crystal, space group, system, method, E_vac − EF [eV]
orthorhombic TiMo3, "Immm, No. 71", "(010)-oriented surface, 8.8 Å slab", DFT-LDA, 4.94
tetragonal Sc3Ru2Au, "P4/mmm, No. 123", "(101)-oriented surface, 12.3 Å slab", optB88-vdW, 3.68